Simulation summary

Q: What does HSE06 ΔSCF give for a C atom (bonded to 1 H at 1.09 Å and 3 Si at 1.87 to 1.88 Å; bonded to the added H; 3.4 Å into the 4H-SiC from the interface at the C face (000-1) of 4H-SiC) at interstitial H (charge +1; 2.3 Å into the 4H-SiC from the interface at the C face (000-1) of 4H-SiC) in a stack of nitrided SiO2 on the polar faces of 4H-SiC (remark: atoms' shifts narrowly missed their lab check; one small model of the interface)?
A: The C 1s binding energy shift with respect to the average in the interior of defect-free 4H-SiC is 0.67 eV.

Task: estimate the HSE06 ΔSCF on r2SCAN+rVV10 geometries result for a C atom (in C2H5; bonded to 3 H and C) of reacted AlEt3 (split into C4H10Al (on Hf and O) and C2H5 (on Hf)) on clean (001) face of HfO2 in the monoclinic phase (surface coverage 0.95 nm⁻²) (remark: not checked against measurements; the surface is metastable, as it has a lower form; other products may be lower).
Answer: C 1s binding energy shift relative to C bonded to 3 H and C in gas-phase AlEt3 -0.73 eV

Task: estimate the r2SCAN ΔSCF on r2SCAN+rVV10 geometries result for a C atom (in C2H6In; bonded to 3 H and In; one of 2 alike) of the adsorbed product of the step O-H* + InMe3 → O-InMe2* + CH4 on OH-terminated α-quartz SiO2(0001) with 9.7 OH nm⁻² as geminal silanols (surface coverage 0.70 nm⁻²) (remark: not checked against measurements; the product may have lower forms).
Answer: chemical shift ΔE_b of the C 1s core level relative to C with 3 H and one In as bonded neighbours in an isolated In(CH3)3 molecule 0.06 eV, initial-state contribution to the C 1s core-level binding-energy shift relative to C bonded to 3 H and In in gaseous InMe3 0.76 eV and screening contribution to the C 1s binding-energy shift relative to C bonded to 3 H and In in trimethylindium vapour -0.70 eV

Task: estimate the r2SCAN ΔSCF on r2SCAN+rVV10 geometries result for a C atom (bonded to 3 H and N; C-N 1.45 Å) of intact adsorbed Zr(NEtMe)4 on hydroxylated m-ZrO2(-111) slab with 4.5 bridge-bonded OH per nm² of surface (surface coverage 0.75 nm⁻²) (remark: not checked against measurements; a bond of the surface opens).
Answer: C 1s BE shift relative to the average over 4 C atoms with 3 H and one N neighbor in free Zr(NEtMe)4 molecules -0.34 eV, initial-state part of the C 1s shift (relative to C bonded to 3 H and N in gaseous Zr(NEtMe)4, a mean over 4 such atoms) 0.66 eV and final-state (screening) part of the C 1s shift (relative to C bonded to 3 H and N in gaseous Zr(NEtMe)4, a mean over 4 such atoms) -1.00 eV

Task: estimate the PBEsol ΔSCF on r2SCAN+rVV10 geometries result for a C atom (bonded to 3 H and Al; one of 2 alike) of intact adsorbed AlMe2(OiPr) on 4H-SiC(0001) with each outermost Si capped by one OH (surface coverage 1.02 nm⁻²) (remark: not checked against measurements; an idealized termination).
Answer: C 1s XPS chemical shift vs. gas-phase DMAI (its C bonded to 3 H and Al) -1.78 eV

Q: What does RPBE ΔSCF on r2SCAN+rVV10 geometries give for a C atom (bonded to H, 2 C and Pt) of intact adsorbed Pt(MeCp)Me3 on Ru(0001)-p(2×2)-O (θ = 1/4, hcp sites) (surface coverage 0.99 nm⁻²) (remark: not checked against measurements; partly dissociated, with a bond stretched by over 18%)?
A: The core-level C 1s binding-energy shift (relative to C bonded to H, 2 C and Pt in gaseous Pt(MeCp)Me3, 1.41, 1.43 and 2.33 Å from its heavy neighbours, after adding the adsorbate-free surface's work function) is -1.52 eV.

Task: estimate the HSE06 ΔSCF on r2SCAN+rVV10 geometries result for a C atom (in C3H9OSi; bonded to 3 H and Si; one of 2 alike) of reacted SiMe3(OMe) (split into C3H9OSi (on Al and O) and CH3 (on Al)) on clean α-Al2O3(0001) (surface coverage 0.73 nm⁻²) (remark: not checked against measurements; other products may be lower).
Answer: C 1s BE shift, ref. C bonded to 3 H and Si in gaseous SiMe3(OMe) -0.40 eV

Task: estimate the PBEsol ΔSCF on r2SCAN+rVV10 geometries result for a C atom (bonded to H and 2 C; one of 3 alike) of intact adsorbed pyridine on NiAl(110) (clean surface) (surface coverage 1.08 nm⁻²) (remark: not checked against measurements; a charge-transfer final state, so the main line may lie higher).
Answer: core-level C 1s binding-energy shift (relative to C bonded to H and 2 C in gaseous pyridine, a mean over 3 such atoms, after adding the adsorbate-free surface's work function) -0.99 eV

Q: What does r2SCAN ΔSCF on r2SCAN+rVV10 geometries give for a C atom (in C2H5; bonded to 3 H and C) of reacted ZnEt2 (split into C2H5ClZn (with Cl from the slab, on Cl) and C2H5 (on Ge)) on Si0.5Ge0.5(100)-2×1 with 1 ML of Cl (one on every dimer atom) (surface coverage 0.82 nm⁻²) (remark: not checked against measurements; one random arrangement of the alloy; other products may be lower)?
A: The C 1s core-level shift (CLS) relative to C bonded to 3 H and C in gas-phase ZnEt2 is -0.58 eV, the initial-state part of the C 1s shift (relative to C bonded to 3 H and C in gaseous ZnEt2) is 1.09 eV and the screening part of the C 1s XPS binding-energy shift relative to C bonded to 3 H and one C in gas-phase DEZ is -1.67 eV.

Q: What does HSE06 ΔSCF on r2SCAN+rVV10 geometries give for a C atom (in CH3; bonded to 3 H, and to Si of the surface) of reacted HfCp2Me2 (split into C11H13FHf (with F from the slab, with no bond to the surface) and CH3 (on Si)) on β-Si3N4(0001) with 6.0 F and 6.0 NH per nm² (coverage 0.67 per nm²) (remark: not checked against measurements; other products may be lower)?
A: The core-level C 1s binding-energy shift (relative to C bonded to 3 H and Hf in gaseous HfCp2Me2) is 0.98 eV.

Task: estimate the r2SCAN ΔSCF on r2SCAN+rVV10 geometries result for a C atom (in C6H15InN; bonded to 2 H and 2 C) of the adsorbed product of the step O-H* + InMe2(dmp) → O-InMe(dmp)* + CH4 (dmp = 3-dimethylaminopropyl) on hydroxylated w-ZnO(0001) with a bridging OH coverage of 5.6 nm⁻² (surface coverage 0.92 nm⁻²) (remark: not checked against measurements; the slab has an unscreened polarization field; the product may have lower forms).
Answer: core-level C 1s binding-energy shift (relative to C bonded to 2 H and 2 C in gaseous InMe2(dmp)) -2.02 eV, initial-state part of the C 1s shift (relative to C bonded to 2 H and 2 C in gaseous InMe2(dmp)) -0.75 eV and final-state (screening) part of the C 1s shift (relative to C bonded to 2 H and 2 C in gaseous InMe2(dmp)) -1.27 eV

Q: What does r2SCAN ΔSCF on r2SCAN+rVV10 geometries give for a C atom (in C6H18HfN3; bonded to 3 H and N; one of 6 alike) of the adsorbed product of the step Hf(NMe2)4 → Hf(NMe2)3* + NMe2* on bare Pt(111) surface (surface coverage 0.94 nm⁻²) (remark: not checked against measurements; the program warned about the relaxation's electronic state; the product may have lower forms; the hole is probably overscreened in this small cell; a charge-transfer final state, so the main line may lie higher)?
A: The core-level C 1s binding-energy shift (relative to C bonded to 3 H and N in gaseous Hf(NMe2)4, a mean over 8 such atoms, after adding the adsorbate-free surface's work function) is 0.50 eV and the final-state (screening) part of the C 1s shift (relative to C bonded to 3 H and N in gaseous Hf(NMe2)4, a mean over 8 such atoms, after adding the adsorbate-free surface's work function) is -1.38 eV.

Q: What does HSE06 ΔSCF on r2SCAN+rVV10 geometries give for a C atom (in C11H19O2; bonded to O and 2 C; one of 2 alike) of reacted 2,2,6,6-tetramethyl-3,5-heptanedione (enol) (split into C11H19O2 (on Cu) and H (on O)) on Cu2O(111) (clean surface) (surface coverage 0.81 nm⁻²) (remark: not checked against measurements; another termination may be more stable; the surface is metastable, as it has a lower form; includes a rearrangement of the slab; other products may be lower; less sure, as electrons probably drifted into a level that the hole pulls down)?
A: The core-level C 1s binding-energy shift (relative to C bonded to O and 2 C in gaseous Hthd, a mean over 2 such atoms) is -0.55 eV.

Q: What does PBEsol ΔSCF on r2SCAN+rVV10 geometries give for a C atom (bonded to 3 H and N) of intact adsorbed MeNH2 on bare Mo(110) surface (surface coverage 0.89 nm⁻²) (remark: not checked against measurements)?
A: The core-level C 1s binding-energy shift (relative to C bonded to 3 H and N in gaseous MeNH2, after adding the adsorbate-free surface's work function) is -1.03 eV.

Q: What does RPBE ΔSCF on r2SCAN+rVV10 geometries give for a C atom (bonded to H and 2 C, and to 3 W of the surface; one of 2 alike) of intact adsorbed MgCp2 on bare W(110) surface (surface coverage 0.88 nm⁻²) (remark: not checked against measurements; partly dissociated, with a bond stretched by over 18%)?
A: The core-level C 1s binding-energy shift (relative to C bonded to H, 2 C and Mg in gaseous MgCp2, after adding the adsorbate-free surface's work function) is -0.47 eV.

Q: What does r2SCAN ΔSCF on r2SCAN+rVV10 geometries give for a C atom (in CH3Al; bonded to 3 H and Al) of reacted AlHMe2 (split into CH3Al (on Co), H (on Co) and CH3 (on Co)) on bare Co(0001) surface (surface coverage 1.19 nm⁻²) (remark: not checked against measurements; other products may be lower; the hole is probably overscreened in this small cell)?
A: The core-level C 1s binding-energy shift (relative to C bonded to 3 H and Al in gaseous AlHMe2, after adding the adsorbate-free surface's work function) is -0.97 eV and the final-state (screening) part of the C 1s shift (relative to C bonded to 3 H and Al in gaseous AlHMe2, after adding the adsorbate-free surface's work function) is -2.07 eV.